Computed values

## LiNi₇Mo₈O₃₂ (P2)
r2SCAN results
calculated density: 4.87 g/cm³
signed distance to the hull of all other phases (positive above): 11 meV/atom
cohesive energy per atom: 5.40 eV atom⁻¹

## KAgY₂F₈ (P2₁/m), (110) facet
r2SCAN results
surface energy per unit area: 0.60 J m-2

## SmNiO₃ (samarium nickel oxide) (R3̄)
r2SCAN+U results
remark: 4f moments left out
maximum local magnetic moment: 1.43 Bohr magnetons
μ_0M: 0.22 T
energy of the lowest non-ferromagnetic order relative to the ferromagnetic state: 33 meV per magnetic atom

## Nb₁₀ZnAl₄ (P2/m), (213̄) facet
r2SCAN results
surface energy per unit area: 2.31 J m-2

## LaNb₇O₁₂ (P2₁/c)
r2SCAN results
formation energy from the elements: -2.80 eV atom⁻¹

## La₃Ni (Cmcm), treated as non-magnetic
r2SCAN results
atomic volume: 30.3 Å^3/atom

## Nb₃AsS₆ (P6₃22)
r2SCAN results
calculated density: 4.77 g/cm³
cohesive energy per atom: 5.03 eV atom⁻¹
N(E_F): 0.054 per eV per atom

## LiAlGeSiN₄ (I4̄)
G0W0@r2SCAN (with r2SCAN's spin-orbit coupling added) results
theoretical lowest direct G₀W₀ quasiparticle gap including SOC: 5.74 eV
theoretical direct QP gap minus fundamental QP gap (G_0W_0, SOC included): 0.18 eV

## Ir₂PbSn₃Ge₂ (P2₁/c), (100) facet
RPBE results
DFT-RPBE adsorption energy E_ads of C: 4.01 eV
ΔE_ads(CH₃) at the RPBE level: 1.13 eV
ΔE_C* − ΔE_CH₃* from RPBE: 2.89 eV

## Pb₂ZrO₆ (Pbcn)
r2SCAN results
atomic volume: 13.3 Å^3/atom

## LaAgTi₂O₆ (R32)
r2SCAN results
net spin moment: 0.00 μ_B/atom

## MnCo₂ (I4/mmm)
r2SCAN results
shear modulus: 109 GPa
Young's modulus: 272 GPa